Formula & Space group & System & Functional & Remark & Energy of the lowest plasmon for the best-conducting or the mean polarisation [eV] \\
\hline
NaY4Se5 & R-3m & - & r2SCAN+rVV10, for the best-conducting or the mean polarisation & - & 2.07 \\
Y3Si2C2 & Cmmm & - & r2SCAN+rVV10, for the best-conducting or the mean polarisation & - & 14.16 \\
CaPtSi$_3$ & I4mm, no. 107 & - & r2SCAN, for the best-conducting or the mean polarisation & above a zero of ε1 at 2.34 eV that is too damped to count & 16.84 \\
CaAu$_2$Si$_2$ & I4/mmm, no. 139 & - & r2SCAN, for the best-conducting or the mean polarisation & - & 14.69 \\
ZrB$_{12}$ & Fm-3m, no. 225 & wavelength: 633, thickness: 10 & r2SCAN, for the best-conducting or the mean polarisation & - & 1.97 \\
SrNi$_2$Ge & P6$_3$/mmc, no. 194 & - & r2SCAN, for the best-conducting or the mean polarisation & above a zero of ε1 at 3.79 eV that is too damped to count & 12.37 \\
Sc$_2$AlSi$_2$ & Immm, no. 71 & wavelength: 633, thickness: 10 & PBEsol, for the best-conducting or the mean polarisation & - & 15.69 \\
Cu$_2$Te$_2$I & Immm, no. 71 & wavelength: 1500, thickness: 10 & r2SCAN+rVV10, for the best-conducting or the mean polarisation & - & 6.71 \\
SrIn$_3$Sn$_2$ & Cmmm, no. 65 & - & r2SCAN, for the best-conducting or the mean polarisation & - & 11.71 \\
HfAs$_2$ & Pnma, no. 62 & - & r2SCAN+rVV10, for the best-conducting or the mean polarisation & - & 19.90 \\
LiMg$_2$Pt$_2$Ge$_2$ & P-4m2, no. 115 & wavelength: 633, thickness: 10 & PBEsol, for the best-conducting or the mean polarisation & - & 2.33 \\
CuSeS & Pca2$_1$, no. 29 & - & r2SCAN, for the best-conducting or the mean polarisation & - & 1.74 \\
Y$_3$ReB$_7$ & Cmcm, no. 63 & - & r2SCAN+rVV10, for the best-conducting or the mean polarisation & above a zero of ε1 at 0.65 eV that is too damped to count & 18.93 \\
Nb2CSe2 & P-3m1 & - & r2SCAN, for the best-conducting or the mean polarisation & above a zero of ε1 at 0.71 eV that is too damped to count & 21.77 \\
KTlC$_4$ & P-3m1, no. 164 & - & r2SCAN, for the best-conducting or the mean polarisation & above a zero of ε1 at 1.37 eV that is too damped to count & 6.84 \\
LuAlB4 & Cmmm & - & r2SCAN, for the best-conducting or the mean polarisation & - & 20.24 \\
ThCo$_2$Si$_2$ & I4/mmm, no. 139 & - & r2SCAN+rVV10, for the best-conducting or the mean polarisation & - & 16.70 \\
LuMgPd$_2$ & R-3m, no. 166 & - & r2SCAN, for the best-conducting or the mean polarisation & - & 13.07 \\
SrY$_3$Pd$_4$ & Im-3m, no. 229 & wavelength: 633, thickness: 10 & PBEsol, for the best-conducting or the mean polarisation & above a zero of ε1 at 2.83 eV that is too damped to count & 10.53 \\
NaPdAg$_6$ & Fm-3m, no. 225 & wavelength: 633, thickness: 10 & r2SCAN, for the best-conducting or the mean polarisation & - & 7.67 \\
LiBa$_2$OsO$_6$ & Fm-3m, no. 225 & - & r2SCAN, for the best-conducting or the mean polarisation & - & 0.81 \\
SrInGa & Pnma & - & r2SCAN, for the best-conducting or the mean polarisation & - & 11.62 \\
Ta3N4 & Amm2 & - & r2SCAN, for the best-conducting or the mean polarisation & - & 1.18 \\
Li$_3$TlCl$_2$ & P-3m1, no. 164 & - & r2SCAN+rVV10, for the best-conducting or the mean polarisation & - & 3.86 \\